Computed values

CsNa2TaSe4 (space group I-42m)
functional: HSE06
calculated band-gap energy: 2.94 eV

Ba2Mn2As2O (space group C2/m), F substituting for O, 1 in 4
functional: r2SCAN
calculated largest eigenvalue gap in the neighborhood of the Fermi level: 1.139 eV
calculated occupied-unoccupied gap: 0.000 eV

Sc4Sb3Se (space group Cmmm), Sc_i⁰, supercell size: 32 atoms
functional: r2SCAN+SOC
DOS near EF (about ±0.4 eV): 0.405 states/eV per atom

RbNa2SbO4 (space group I-42m)
functional: PBEsol
remark: doubtful
directionally averaged hole effective mass (harmonic mean): 3.239 m₀

Fr2ThAt6 (space group Fm-3m), I_At, 1 out of 24
functional: r2SCAN+rVV10
calculated largest eigenvalue gap in the neighborhood of the Fermi level: 3.062 eV
calculated occupied-unoccupied gap: 3.062 eV

Ga6N2As3Sb (space group Pmm2)
functional: PBEsol
ΔHf: -0.15 eV per atom

TiAuAl (space group P-6m2)
functional: PBEsol
mean atomic volume: 16.2 Å3/atom

SrCu2O3 (space group Cmmm), Bi substituting for Cu, 1 in 12
functional: HSEsol
DOS near EF (about ±0.4 eV): 0.225 states/eV per atom

InCr3VTe8 (space group R3m), Vac_Te⁰ (next to 3 Cr and 1 In), supercell size: 26 atoms
functional: PBEsol
DOS near EF (about ±0.4 eV): 0.443 states/eV per atom
spin polarization near the Fermi level: 69.33 %
net μ_spin per cell: 19.92 Bohr magnetons
largest single-site spin moment (m_max): 3.092 Bohr magnetons

chalcopyrite AgAlS2, Fe_Al, doped with 10% iron
functional: r2SCAN
net μ_spin per cell: 5 Bohr magnetons
largest single-site spin moment (m_max): 3.685 Bohr magnetons

marcasite-type NiSe2 (space group Pnnm), (001) surface, 9.1 Å film
functional: r2SCAN
mean NN distance: 2.342 Å
film thickness t from the outermost nuclear positions: 7.288 Å
shortest interatomic distance: 2.245 Å

AgCuTeO (space group P4/nmm)
functional: PBEsol
mean atomic volume: 18.5 Å3/atom

ordered SnMoS3.5Te0.5 (space group Cm), W_Mo, 1 out of 6
functional: r2SCAN
substitutional energy: 0.16 eV

LiNbO3-type ZnSnO3 (space group R3c), Na substituting for Sn, 25% Na
functional: r2SCAN
net μ_spin per cell: 3 Bohr magnetons
largest single-site spin moment (m_max): 0.464 Bohr magnetons

NbIr3 (space group Pm-3m), Sc substituting for Nb, 1 in 8
functional: r2SCAN
substitutional energy: -0.52 eV

ScAgGa (space group P-6m2), Pd_Ag, doped with 8.33% palladium
functional: HSE06
DOS near EF (about ±0.4 eV): 0.429 states/eV per atom

Ni2Ge (space group P6_3/mmc), Al_Ni (14-fold site), doped with 25% aluminum
functional: optB86b-vdW
DOS near EF (about ±0.4 eV): 0.370 states/eV per atom

FeCo6Ga5 (0 1 0) surface (space group Cmmm), 12.1 Å slab
functional: PBEsol
calculated band-gap energy: 0.00 eV

Ca3InN3 (space group P6_3/m), H_i⁰, supercell size: 28 atoms
functional: MS1
net μ_spin per cell: 0.938 Bohr magnetons
largest single-site spin moment (m_max): 0.045 Bohr magnetons

ordered Hf0.5Zr0.5Sb0.5As0.5 (11-20) surface (space group P-6m2), 5.8 Å slab
functional: r2SCAN
work function φ: 4.11 eV

Cd5HgSe3Te3 (space group P3m1)
functional: HSE06
calculated largest eigenvalue gap in the neighborhood of the Fermi level: 0.645 eV
calculated occupied-unoccupied gap: 0.645 eV

Fe2Co3PdPt (space group Cm)
functional: PET-OMat-S (machine-learned potential)
shear modulus (VRH average): 55.01 GPa
E_VRH: 145.7 GPa
frequency of the highest optical mode at Γ in the computed cell: 238.7 cm⁻¹
mixing energy relative to Fe2Co3Pt2 and Fe2Co3Pd2 in the C2/m structure: -1.568 meV/atom
Hill-averaged Poisson ratio: 0.324
longitudinal acoustic velocity (polycrystalline average): 4.357 km s⁻¹

LaScHfPt2 (space group F222)
functional: PET-OMat-S (machine-learned potential)
K0: 103 GPa

AcCuF6 (space group R-3m)
functional: PBEsol
remark: without LO-TO splitting
maximum zone-center phonon frequency (no LO-TO splitting): 529 cm⁻¹